Computed values

Compound, Symmetry, Theory, Energy of the FM state above the lowest magnetic order (collinear or noncollinear) [meV per magnetic atom]
Ni5O4(AsO4)2, C2/m, r2SCAN, 17
NiMnSi₂, No. 4, r2SCAN, 29